{"formula": "SiH2(NHtBu)2 adsorbed on bare Ru(0001)", "case": "coverage 0.63 per nm², intact", "xc": "vdW-DF2", "remark": "at best metastable, as a reacted form is lower in r2SCAN+rVV10", "shortest bond from adsorbate Si to surface Ru [Å]": 2.45}
{"formula": "gas-phase dissociative electron attachment e⁻ + SiMe2(SMe) → SiMe(SMe) + CH3⁻", "xc": "CCSD(T)//ωB97X-D3(BJ)", "remark": "not checked against measurements", "thermochemical threshold energy at 0 K [eV]": 2.06}
{"formula": "one Ne atom on free-standing pristine monolayer 1H-WSe2", "xc": "transition-state theory on r²SCAN+rVV10", "remark": "not checked against measurements; rough, by a factor of ten or more; no tunnelling", "log10 of the rate of crossing the barrier through the sheet in s⁻¹ (per opening, from the gas at 1 bar, 25 °C)": -122.7, "log10 of the prefactor for crossing the barrier through the sheet in s⁻¹ (per opening, from the gas at 1 bar, 25 °C)": 5.5, "log10 of the rate of crossing the barrier through the sheet in s⁻¹ (per opening, from the gas at 1 bar, 400 °C)": -51.0, "log10 of the prefactor for crossing the barrier through the sheet in s⁻¹ (per opening, from the gas at 1 bar, 400 °C)": 5.8}
{"formula": "gaseous PbI2⁻", "case": "doublet, anion of: lead diiodide", "xc": "ωB97X-D3(BJ)", "harmonic wavenumber (mode 1 of 3 in ascending order) [cm-1]": 38, "harmonic wavenumber (mode 2 of 3 in ascending order) [cm-1]": 141, "harmonic wavenumber (mode 3 of 3 in ascending order) [cm-1]": 149}
{"formula": "single Al adatom on the Al-terminated (101) surface of D0_22-Al3Nb", "case": "ideal cut, lowest-energy termination", "xc": "RPBE", "remark": "the same calculation in r2SCAN missed its lab check on pure metals' adatoms; this ideal face wouldn't be stable in equilibrium", "migration barrier (along [010]) [eV]": 0.49, "activation energy of diffusion, formation plus migration (along [010], stoichiometric crystal at 300 °C) [eV]": 0.81, "migration barrier (across [010]) [eV]": 0.56, "activation energy of diffusion, formation plus migration (across [010], stoichiometric crystal at 300 °C) [eV]": 0.88}
{"formula": "bare C54-TiSi2(001)", "case": "surface Ti atom (bonded to 8 Si, and to N of the adsorbate; 0.1 Å above the adsorbate-free surface's top heavy atom; one of 2 alike) beside reacted SiH2(NHtBu)2 (split into C8H21N2Si (on Si and Ti) and H (on Si)), coverage 0.64 per nm²", "xc": "PBEsol ΔSCF on r²SCAN+rVV10 geometries", "remark": "its lab check passed, but had no case like this; the thin slab distorts; the surface is metastable, as it has a lower form; its calibration, in a metal, may not carry over; other products may be lower", "core-level Ti 2p3/2 binding energy (from the Fermi level, calibrated to one measured line) [eV]": 454.04}
{"formula": "the Al-terminated θ-CuAl2(110) / 11 atomic planes of Ta-terminated rock-salt TaN(111) / Al-terminated θ-CuAl2(110) junction", "case": "listed from the bottom up, matched at 3:7:3 surface cells, strained by up to 2.1%, each crystal's close-packed rows turned from the last one's by 17° then 17°", "xc": "RPBE", "remark": "the same calculation in r2SCAN missed its lab check; an idealized interface; a lower structure may exist", "work of adhesion (between the TaN and the upper CuAl2) [J/m²]": 3.06}
{"formula": "SiH2F2 adsorbate on the silicon-terminated (112) face of tetragonal-phase WSi2", "xc": "detailed balance with unit sticking on optB88-vdW//rev-vdW-DF2", "remark": "the same calculation in rev-vdW-DF2 missed its lab check on binding energies", "log10 of the desorption rate constant in s⁻¹ (200 °C)": 12.3, "log10 of the desorption rate constant in s⁻¹ (300 °C)": 12.7, "log10 of the desorption rate constant in s⁻¹ (400 °C)": 12.9}
{"formula": "amorphous In-Ga-Zn oxide (In:Ga:Zn = 1:2:1)", "case": "O atom (bonded to 3 In and 1 Ga; to 2 In and 1 Ga without the defect; 2.58 Å from the defect) at interstitial H (charge -1; as H on metal; nearest metals In at 1.8 Å, In at 2.6 Å, In at 3.2 Å, In at 3.4 Å and Ga at 3.4 Å)", "xc": "r2SCAN", "remark": "such values missed their lab check; a learned potential made the glass; usually not the lowest form at this charge", "quadrupole coupling C_Q of ¹⁷O [MHz]": 2.73, "field-gradient asymmetry η": 0.63}
{"formula": "bare W(110) surface", "case": "Mo(CO)6 adsorbed on a full inhibitor layer of trimethylamine (bound by NMe3 → C3H8N* + ½ H2; 3.4 per nm²), less one molecule per cell,, 1.48 nm² cell, gas at 10 Pa", "xc": "transition-state theory on rev-vdW-DF2//r²SCAN+rVV10", "remark": "not checked against measurements; with estimated vibrations", "log10 of the equilibrium fractional coverage by the intact molecule, ignoring reactions (250 °C)": -10.5}
{"formula": "sinoite (disilicon dinitride oxide)", "case": "H_i–P_Si pair, charge -2, C1 symmetry, local vibrational mode: the highest of 2, mainly a stretch of N-H", "xc": "r2SCAN", "remark": "may depend on the cell's size and k-points; rough, as the stretch pulls hard on its neighbours", "isotope shift of the harmonic wavenumber (D in place of the defect's H) [cm-1]": -665.2, "harmonic H/D wavenumber ratio (D in place of the defect's H)": 1.352, "isotope shift of the harmonic wavenumber (¹⁵N in place of ¹⁴N at an N 1.07 Å from the defect's H) [cm-1]": -7.0}
{"formula": "amorphous In2O3 (a-In2O3)", "case": "O atom (bonded to 4 In at 2.07 to 2.25 Å), defect-free, quenched sample 2", "xc": "LAK on r²SCAN geometries", "remark": "such values missed their lab check; a learned potential made the glass", "quadrupole coupling C_Q of ¹⁷O [MHz]": 2.94}
{"formula": "polar o-Hf0.5Zr0.5O2 with 9.38% of the cations replaced by Ce", "case": "stress-free, one quasi-random Zr15Hf14Ce3O64 cell, lowest unconstrained path found for polarization reversal in 32 formula units", "xc": "r²SCAN+rVV10", "remark": "not checked against measurements; may be too low; the saddle is unconfirmed", "switching barrier [meV per formula unit]": 40.1}
{"formula": "NiSi", "sg": "Pnma", "case": "F on Si's site", "xc": "r2SCAN", "remark": "not checked against measurements", "formation energy relative to that of F's most stable site (extreme Ni-rich limit, where a native defect costs no energy) [eV]": 0.00, "formation energy relative to that of F's most stable site (extreme Si-rich limit, where a native defect costs no energy) [eV]": 1.98, "formation energy relative to that of F's most stable site (chemical potentials midway between their two extremes) [eV]": 0.00}
{"formula": "zinc-blende gallium monoarsenide", "case": "H_i defect, charge -1, atom: As with 4 Ga at 2.44 to 2.91 Å, 4.6 Å from the defect", "xc": "r²SCAN ΔSCF", "remark": "such values missed their lab check; one k-point can split like atoms by about 0.3 eV", "core-level As 3d binding-energy shift (relative to the perfect crystal) [eV]": -0.68, "initial-state part of the As 3d shift (relative to the perfect crystal) [eV]": -0.64, "final-state (screening) part of the As 3d shift (relative to the perfect crystal) [eV]": -0.04}
{"formula": "α-cristobalite SiO2(101) surface with 4.9 single silanol groups per nm²", "case": "surface O atom (bonded to Si, and to Si of the adsorbate; 0.4 Å below the adsorbate-free surface's top heavy atom) beside the adsorbed product of the step O-H* + SiPh(OMe)3 → O-SiPh(OMe)2* + MeOH, coverage 0.61 per nm²", "xc": "r²SCAN on r²SCAN+rVV10 geometries", "remark": "the product may have lower forms", "Bader charge of O (ground state) [e]": -1.63, "Bader charge of O (with the core hole, counting its charge) [e]": -0.91}
{"formula": "Si(100)-(2×1), with one H on each dimer atom", "case": "band of the symmetric Hf-Cl stretch of Cl bonded to Hf (one mode per cell) at the reacting site after the step Si-H* + HfCl4 → Si-HfCl3* + HCl, 1.2 nm² cell", "xc": "PBEsol", "remark": "not checked against measurements; the product may have lower forms; rough, from few k-points", "infrared intensity (per cell, summed over both in-plane directions) [km/mol]": 2.1}
{"formula": "cubic intermetallic CaTl3", "sg": "Pm-3m", "case": "r2SCAN structure", "xc": "r²SCAN + Boltzmann transport with a constant mean free path", "remark": "this method missed its lab check; the bands' parts of the mean Hall coefficient nearly cancel, so unequal scattering could change even its sign", "apparent carrier density from the size of the mean Hall coefficient at 295 K [×10²² cm⁻³]": 4.63, "Hall mobility at 295 K per nm of mean free path [cm²/(V s)]": 1.33}
{"formula": "reaction Ta(N(CH3)2)3* → Ta(N(CH3)2)2* + N(CH3)2* on N-terminated ε-TaN(10-11)", "xc": "RPBE//rev-vdW-DF2", "activation barrier from the adsorbed reactant [eV]": 0.50}
{"formula": "amorphous InGaZnO4 of low density (5.53 g/cm³)", "case": "Ga atom (bonded to 4 O at 1.81 to 1.86 Å), defect-free, quenched sample 7", "xc": "LAK on r²SCAN geometries", "remark": "such values missed their lab check; a learned potential made the glass", "quadrupole coupling C_Q of ⁷¹Ga [MHz]": 12.1}
{"formula": "otherwise hydrogen-terminated Si(001) 2x1 surface", "case": "reaction H* + Br* → HBr(g) (recombinative desorption) at the two atoms of one dimer (Si-H and Ge-Br), 2.36 nm² cell", "xc": "ωB97M-V//r²SCAN+rVV10 with a CCSD(T) cluster correction", "remark": "not checked against measurements", "reaction energy (to the separated products) [eV]": 2.71, "reaction energy (to the adsorbed products, before desorption) [eV]": 2.50, "desorption energy of the gaseous product [eV]": 0.21}
{"formula": "elementary step Al(CH3)F* + * → AlF* + CH3* on Al-terminated Al3Ti(110)", "xc": "harmonic transition-state theory on optB88-vdW//rev-vdW-DF2", "remark": "the same calculation in rev-vdW-DF2 missed its lab check on barriers", "log10 of the forward rate constant in s⁻¹ (200 °C)": 6.8, "log10 of the forward rate constant in s⁻¹ (300 °C)": 7.8, "log10 of the forward rate constant in s⁻¹ (400 °C)": 8.5, "log10 of the backward rate constant in s⁻¹ (300 °C, per site at unit coverages)": 12.4}
{"formula": "ionic dissociation of C8H6O4 in liquid H2O yielding C8H5O4⁻ + H⁺", "case": "ligand, in any protonation state: phthalate", "xc": "DLPNO-CCSD(T)/CBS//B3LYP-D4 plus ωB97M-V/SMD solvation with no outer waters and a literature proton hydration energy", "remark": "the same calculation in ωB97M-V/SMD missed its lab check; the method's mean absolute error on like measurements is 3.2 log units", "pKa at 25 °C": 6.1}
{"formula": "wurtzite cadmium(II) selenide", "sg": "P6_3mc", "case": "As_Cd defect", "xc": "r²SCAN+rVV10", "distance from the As atom to its nearest neighbour, Se (charge 0) [Å]": 2.60, "displacement of the As atom from the lattice site (charge 0) [Å]": 0.67}
{"formula": "H-passivated Si(001)-2×1, except at the reaction site, with a single subsurface Sn atom just below that site", "case": "reaction Si2H6(g) → SiH3* + SiH3* (dissociative adsorption) at the two atoms of one dimer (bare Si and bare Si), 2.36 nm² cell", "xc": "transition-state theory on r²SCAN+rVV10", "remark": "this method missed its lab check on barriers", "log10 of the rate of crossing the barrier in s⁻¹ (from the gas at 1 Torr, per free site, 400 °C)": 1.2, "log10 of the rate of crossing the barrier in s⁻¹ (from the gas at 1 Torr, per free site, 600 °C)": 1.5, "log10 of the rate of crossing the barrier in s⁻¹ (from the gas at 1 Torr, per free site, 800 °C)": 1.7, "log10 of the rate of crossing the barrier in s⁻¹ (from the gas at 1 Torr, per free site, 1000 °C)": 1.9, "log10 of the rate constant of crossing the barrier in s⁻¹ (from the adsorbed state, 400 °C)": 8.9, "log10 of the rate constant of crossing the barrier in s⁻¹ (from the adsorbed state, 600 °C)": 9.8}
{"formula": "TaCl5(OH2)⁻(g) → TaCl4(OH2)⁻(g) + Cl(g)", "xc": "ωB97M-V//ωB97X-D3(BJ)", "remark": "not checked against measurements", "dissociation energy at 0 K [eV]": 4.37}
{"formula": "gaseous Mo(NtBu)Me2", "case": "name: (tert-butylimido)dimethylmolybdenum", "xc": "B2GP-PLYP-D3(BJ)//ωB97X-D3(BJ)", "remark": "not checked against measurements", "adiabatic ionization energy [eV]": 6.10, "vertical electron affinity [eV]": 0.76}
{"formula": "In-Ga-Zn oxide (amorphous, 3:1:2 metal atomic ratio)", "case": "O atom (bonded to 1 In, 1 Ga and 2 Zn; 2.77 Å from the defect) at an O vacancy (charge +2; the missing O was bonded to 2 In and 1 Ga; nearest metals In at 2.2 Å, In at 2.5 Å, Ga at 3.0 Å, Ga at 3.1 Å and In at 3.3 Å)", "xc": "HSE06 on r²SCAN geometries", "remark": "such values missed their lab check; a learned potential made the glass; includes a lasting rearrangement of the glass", "quadrupole coupling C_Q of ¹⁷O [MHz]": -2.98}
{"formula": "bare Cu(111)", "case": "reaction PhSH → SH* + C6H5* (PhSH = benzenethiol), 0.88 nm² cell", "xc": "r²SCAN+rVV10", "remark": "this method missed its lab check on barriers", "activation barrier (from the adsorbed state) [eV]": 0.99, "transition-state energy (relative to the separated reactants) [eV]": -0.18}
{"formula": "rutile magnesium difluoride", "case": "P_i defect", "xc": "HSE06", "remark": "a lower state may be missing; this method missed its lab check on levels", "zero phonon line (electron capture at charge +2) [eV]": 4.85, "relaxation energy (electron capture at charge +2) [eV]": 2.36, "mean phonon energy (electron capture at charge +2) [meV]": 55, "lower bound on the Huang Rhys factor (electron capture at charge +2)": 42.8, "classical barrier to nonradiative capture (electron capture at charge +2) [eV]": 0.66, "emission peak if radiative (electron capture at charge +2) [eV]": 2.49}
{"formula": "gas-phase ligand-exchange reaction In(CH3)3 + SiH2Cl2 → InH(CH3)2 + SiHCl2CH3", "xc": "transition-state theory with Eckart tunneling on PBE0-D3(BJ)//ωB97X-D3(BJ)", "remark": "not checked against measurements", "log10 of the rate constant in cm³ molecule⁻¹ s⁻¹ (100 °C, high-pressure limit)": -25.6, "log10 of the rate constant in cm³ molecule⁻¹ s⁻¹ (200 °C, high-pressure limit)": -23.6, "log10 of the rate constant in cm³ molecule⁻¹ s⁻¹ (300 °C, high-pressure limit)": -22.2, "log10 of the rate constant in cm³ molecule⁻¹ s⁻¹ (400 °C, high-pressure limit)": -21.2}
{"formula": "wurtzite AlN with As on 4.17% of the anion sites", "case": "stress-free, Al48N46As2 cell, single domain", "xc": "HSE06", "remark": "the same calculation in r2SCAN+rVV10 missed its lab check", "piezoelectric constant d33 [pm/V]": 4.9, "piezoelectric constant d31 [pm/V]": -2.0, "piezoelectric constant d15 [pm/V]": -2.6, "piezoelectric constant d33,f of a clamped film (along c) [pm/V]": 3.85}